r²SCAN+SOC run on Sn7GeO16 (Immm), electrons finished: S at carrier concentration 1e+18 cm⁻³ and T = 900 K = -445 uV/K, S at carrier concentration 1e+19 cm⁻³ and T = 900 K = -252 uV/K, S at carrier concentration 1e+20 cm⁻³ and T = 900 K = -94 uV/K
r²SCAN+SOC run on CuGa2AsTe2 (I-4m2), holes (remark: The undoped crystal's own electrons and holes change the coefficient by 10 μV/K or more up to 10¹⁹ per cm³ at 600 K and up to 10¹⁹ at 900 K, and the second set's often at heavier doping and lower temperature too. Those values, of which some even have their sign reversed, hang on the gap, and on giving electrons and holes the same relaxation time. r2SCAN usually makes a gap too narrow. HSE06 gives these bands a gap of 0.77 eV) finished: S at carrier concentration 1e+18 cm⁻³ and T = 900 K = -152 uV/K, S at carrier concentration 1e+19 cm⁻³ and T = 900 K = 138 uV/K, S at carrier concentration 1e+20 cm⁻³ and T = 900 K = 237 uV/K, S at carrier concentration 1e+21 cm⁻³ and T = 900 K = 116 uV/K
r²SCAN+SOC run on alpha-SbO2, mobile electrons finished: S at carrier concentration 1e+18 cm⁻³ and T = 900 K = -657 uV/K, S at carrier concentration 1e+19 cm⁻³ and T = 900 K = -459 uV/K, S at carrier concentration 1e+20 cm⁻³ and T = 900 K = -264 uV/K, S at carrier concentration 1e+21 cm⁻³ and T = 900 K = -92 uV/K
r²SCAN+SOC run on Cs2Mg(H2P2O7)2·2H2O (P-1), holes (remark: The holes are so heavy that they may hop rather than move in bands, which the calculation assumes) finished: S at carrier concentration 1e+18 cm⁻³ and T = 900 K = 838 uV/K, S at carrier concentration 1e+19 cm⁻³ and T = 900 K = 639 uV/K, S at carrier concentration 1e+20 cm⁻³ and T = 900 K = 441 uV/K, S at carrier concentration 1e+21 cm⁻³ and T = 900 K = 242 uV/K
HSE06+SOC run on LiBeP (#129), holes in the valence band finished: S at carrier concentration 1e+18 cm⁻³ and T = 900 K = 690 uV/K, S at carrier concentration 1e+19 cm⁻³ and T = 900 K = 491 uV/K, S at carrier concentration 1e+20 cm⁻³ and T = 900 K = 295 uV/K, S at carrier concentration 1e+21 cm⁻³ and T = 900 K = 119 uV/K
HSE06+SOC run on MgZnTe2 (#31), mobile electrons finished: S at carrier concentration 1e+18 cm⁻³ and T = 900 K = -422 uV/K, S at carrier concentration 1e+19 cm⁻³ and T = 900 K = -237 uV/K, S at carrier concentration 1e+20 cm⁻³ and T = 900 K = -141 uV/K
HSE06+SOC run on La4PdO7 (#12), mobile electrons finished: S at carrier concentration 1e+18 cm⁻³ and T = 900 K = -666 uV/K, S at carrier concentration 1e+19 cm⁻³ and T = 900 K = -468 uV/K, S at carrier concentration 1e+20 cm⁻³ and T = 900 K = -270 uV/K, S at carrier concentration 1e+21 cm⁻³ and T = 900 K = -80 uV/K
HSE06+SOC run on CuAu-I InAlAs2, mobile electrons finished: S at carrier concentration 1e+18 cm⁻³ and T = 900 K = -367 uV/K, S at carrier concentration 1e+19 cm⁻³ and T = 900 K = -194 uV/K, S at carrier concentration 1e+20 cm⁻³ and T = 900 K = -140 uV/K
r²SCAN+SOC run on SmBi2O4Cl (#123), mobile electrons finished: S at carrier concentration 1e+18 cm⁻³ and T = 900 K = -499 uV/K, S at carrier concentration 1e+19 cm⁻³ and T = 900 K = -304 uV/K, S at carrier concentration 1e+20 cm⁻³ and T = 900 K = -131 uV/K
r²SCAN+SOC run on GeNb2O6 (#9), mobile electrons finished: S at carrier concentration 1e+18 cm⁻³ and T = 900 K = -796 uV/K, S at carrier concentration 1e+19 cm⁻³ and T = 900 K = -598 uV/K, S at carrier concentration 1e+20 cm⁻³ and T = 900 K = -400 uV/K, S at carrier concentration 1e+21 cm⁻³ and T = 900 K = -200 uV/K
r²SCAN+SOC run on GaSiTe (R-3m), holes (remark: The undoped crystal's own electrons and holes change the coefficient by 10 μV/K or more up to 10¹⁸ per cm³ at 900 K, and the second set's often at heavier doping and lower temperature too. Those values hang on the gap, and on giving electrons and holes the same relaxation time. r2SCAN usually makes a gap too narrow. HSE06 gives these bands a gap of 1.08 eV) finished: S at carrier concentration 1e+18 cm⁻³ and T = 900 K = 277 uV/K, S at carrier concentration 1e+19 cm⁻³ and T = 900 K = 315 uV/K, S at carrier concentration 1e+20 cm⁻³ and T = 900 K = 145 uV/K
HSE06+SOC run on K5AuP2 (#194), holes in the valence band finished: S at carrier concentration 1e+18 cm⁻³ and T = 900 K = 565 uV/K, S at carrier concentration 1e+19 cm⁻³ and T = 900 K = 605 uV/K, S at carrier concentration 1e+20 cm⁻³ and T = 900 K = 409 uV/K, S at carrier concentration 1e+21 cm⁻³ and T = 900 K = 206 uV/K
HSE run on zircon-type TbVO4, holes in the valence band finished: S at carrier concentration 1e+18 cm⁻³ and T = 900 K = 879 uV/K, S at carrier concentration 1e+19 cm⁻³ and T = 900 K = 681 uV/K, S at carrier concentration 1e+20 cm⁻³ and T = 900 K = 482 uV/K, S at carrier concentration 1e+21 cm⁻³ and T = 900 K = 286 uV/K
HSE06+SOC run on Cs2Te2 (#55), holes in the valence band finished: S at carrier concentration 1e+18 cm⁻³ and T = 900 K = 728 uV/K, S at carrier concentration 1e+19 cm⁻³ and T = 900 K = 530 uV/K, S at carrier concentration 1e+20 cm⁻³ and T = 900 K = 337 uV/K, S at carrier concentration 1e+21 cm⁻³ and T = 900 K = 168 uV/K
r²SCAN+SOC run on MgCdSe2 (#160), holes in the valence band finished: S at carrier concentration 1e+18 cm⁻³ and T = 900 K = 689 uV/K, S at carrier concentration 1e+19 cm⁻³ and T = 900 K = 491 uV/K, S at carrier concentration 1e+20 cm⁻³ and T = 900 K = 300 uV/K, S at carrier concentration 1e+21 cm⁻³ and T = 900 K = 139 uV/K
r²SCAN+SOC run on GaAl3N4 (#8), mobile electrons finished: S at carrier concentration 1e+18 cm⁻³ and T = 900 K = -476 uV/K, S at carrier concentration 1e+19 cm⁻³ and T = 900 K = -282 uV/K, S at carrier concentration 1e+20 cm⁻³ and T = 900 K = -114 uV/K
r²SCAN+SOC run on LaAuO3 (Pbcm), electrons finished: S at carrier concentration 1e+18 cm⁻³ and T = 900 K = -816 uV/K, S at carrier concentration 1e+19 cm⁻³ and T = 900 K = -618 uV/K, S at carrier concentration 1e+20 cm⁻³ and T = 900 K = -420 uV/K, S at carrier concentration 1e+21 cm⁻³ and T = 900 K = -228 uV/K
HSE06+SOC run on CdZnSi2As4 (#82), mobile electrons finished: S at carrier concentration 1e+18 cm⁻³ and T = 900 K = -588 uV/K, S at carrier concentration 1e+19 cm⁻³ and T = 900 K = -399 uV/K, S at carrier concentration 1e+20 cm⁻³ and T = 900 K = -245 uV/K, S at carrier concentration 1e+21 cm⁻³ and T = 900 K = -118 uV/K
r²SCAN+SOC run on Cd3O2Cl2 (#14), mobile electrons finished: S at carrier concentration 1e+18 cm⁻³ and T = 900 K = -458 uV/K, S at carrier concentration 1e+19 cm⁻³ and T = 900 K = -264 uV/K, S at carrier concentration 1e+20 cm⁻³ and T = 900 K = -102 uV/K
HSE06+SOC run on stannite CuZn2InS4 (I-42m), electrons finished: S at carrier concentration 1e+18 cm⁻³ and T = 900 K = -429 uV/K, S at carrier concentration 1e+19 cm⁻³ and T = 900 K = -237 uV/K, S at carrier concentration 1e+20 cm⁻³ and T = 900 K = -88 uV/K
r²SCAN+SOC run on CuSiAsS (R3m), holes (remark: The undoped crystal's own electrons and holes change the coefficient by 10 μV/K or more up to 10¹⁹ per cm³ at 600 K and up to 10²⁰ at 900 K, and the second set's often at heavier doping and lower temperature too. Those values, of which some even have their sign reversed, hang on the gap, and on giving electrons and holes the same relaxation time. r2SCAN usually makes a gap too narrow. HSE06 gives these bands a gap of 0.99 eV) finished: S at carrier concentration 1e+18 cm⁻³ and T = 900 K = -161 uV/K, S at carrier concentration 1e+19 cm⁻³ and T = 900 K = -66 uV/K, S at carrier concentration 1e+20 cm⁻³ and T = 900 K = 243 uV/K, S at carrier concentration 1e+21 cm⁻³ and T = 900 K = 115 uV/K
r²SCAN+SOC run on DyCuSn (P63/mmc), holes (remark: The undoped crystal's own electrons and holes change the coefficient by 10 μV/K or more up to 10²¹ per cm³ at 300 K, up to 10²¹ at 600 K and up to 10²¹ at 900 K, and the second set's often at heavier doping and lower temperature too. Those values, of which some even have their sign reversed, hang on the overlap, and on giving electrons and holes the same relaxation time. r2SCAN can close a real gap. In the DFT code and without spin-orbit coupling, HSE06 gives these bands no gap) finished: S at carrier concentration 1e+18 cm⁻³ and T = 900 K = -11 uV/K, S at carrier concentration 1e+19 cm⁻³ and T = 900 K = -11 uV/K, S at carrier concentration 1e+20 cm⁻³ and T = 900 K = -10 uV/K, S at carrier concentration 1e+21 cm⁻³ and T = 900 K = -7 uV/K
HSE run on matlockite-type PrOCl, mobile electrons finished: S at carrier concentration 1e+18 cm⁻³ and T = 900 K = -555 uV/K, S at carrier concentration 1e+19 cm⁻³ and T = 900 K = -358 uV/K, S at carrier concentration 1e+20 cm⁻³ and T = 900 K = -177 uV/K, S at carrier concentration 1e+21 cm⁻³ and T = 900 K = -107 uV/K
HSE06+SOC run on GeP2Se6 (#146), holes in the valence band finished: S at carrier concentration 1e+18 cm⁻³ and T = 900 K = 360 uV/K, S at carrier concentration 1e+19 cm⁻³ and T = 900 K = 603 uV/K, S at carrier concentration 1e+20 cm⁻³ and T = 900 K = 412 uV/K, S at carrier concentration 1e+21 cm⁻³ and T = 900 K = 218 uV/K
r²SCAN+SOC run on Zr(PO4)F (C2/c), holes (remark: The holes are so heavy that they may hop rather than move in bands, which the calculation assumes) finished: S at carrier concentration 1e+18 cm⁻³ and T = 900 K = 874 uV/K, S at carrier concentration 1e+19 cm⁻³ and T = 900 K = 676 uV/K, S at carrier concentration 1e+20 cm⁻³ and T = 900 K = 478 uV/K, S at carrier concentration 1e+21 cm⁻³ and T = 900 K = 280 uV/K
HSE06+SOC run on Ba2InNbO6 (#225), mobile electrons finished: S at carrier concentration 1e+18 cm⁻³ and T = 900 K = -851 uV/K, S at carrier concentration 1e+19 cm⁻³ and T = 900 K = -652 uV/K, S at carrier concentration 1e+20 cm⁻³ and T = 900 K = -454 uV/K, S at carrier concentration 1e+21 cm⁻³ and T = 900 K = -257 uV/K
HSE06+SOC run on SrZnSn (#194), mobile electrons finished: S at carrier concentration 1e+18 cm⁻³ and T = 900 K = -20 uV/K, S at carrier concentration 1e+19 cm⁻³ and T = 900 K = -23 uV/K, S at carrier concentration 1e+20 cm⁻³ and T = 900 K = -48 uV/K, S at carrier concentration 1e+21 cm⁻³ and T = 900 K = -125 uV/K
HSE run on KErO2 (#166), holes in the valence band finished: S at carrier concentration 1e+18 cm⁻³ and T = 900 K = 881 uV/K, S at carrier concentration 1e+19 cm⁻³ and T = 900 K = 683 uV/K, S at carrier concentration 1e+20 cm⁻³ and T = 900 K = 485 uV/K, S at carrier concentration 1e+21 cm⁻³ and T = 900 K = 291 uV/K
HSE06+SOC run on AgMgVO4 (Pnma), holes finished: S at carrier concentration 1e+18 cm⁻³ and T = 900 K = 854 uV/K, S at carrier concentration 1e+19 cm⁻³ and T = 900 K = 656 uV/K, S at carrier concentration 1e+20 cm⁻³ and T = 900 K = 457 uV/K, S at carrier concentration 1e+21 cm⁻³ and T = 900 K = 259 uV/K
HSE06+SOC run on Ba2(C3O3N3)(OCN) (#2), holes in the valence band (remark: The holes are so heavy that they may hop rather than move in bands, which the calculation assumes) finished: S at carrier concentration 1e+18 cm⁻³ and T = 900 K = 819 uV/K, S at carrier concentration 1e+19 cm⁻³ and T = 900 K = 621 uV/K, S at carrier concentration 1e+20 cm⁻³ and T = 900 K = 423 uV/K, S at carrier concentration 1e+21 cm⁻³ and T = 900 K = 226 uV/K
r²SCAN+SOC run on Sr2(O2)F2 (C2/m), holes finished: S at carrier concentration 1e+18 cm⁻³ and T = 900 K = 786 uV/K, S at carrier concentration 1e+19 cm⁻³ and T = 900 K = 588 uV/K, S at carrier concentration 1e+20 cm⁻³ and T = 900 K = 390 uV/K, S at carrier concentration 1e+21 cm⁻³ and T = 900 K = 200 uV/K
HSE06+SOC run on X2-Y2SiO5, mobile electrons finished: S at carrier concentration 1e+18 cm⁻³ and T = 900 K = -565 uV/K, S at carrier concentration 1e+19 cm⁻³ and T = 900 K = -368 uV/K, S at carrier concentration 1e+20 cm⁻³ and T = 900 K = -181 uV/K, S at carrier concentration 1e+21 cm⁻³ and T = 900 K = -54 uV/K